First-principles data

Within SevenNet-0 (machine-learned potential), Ta4C3O (space group Pm-3m, no. 221) (remark: doubtful: the cell and its end members may not have kept one structure) is found to have an energy of mixing from TaC and TaO in the Fm-3m structure of -62.37 meV/atom.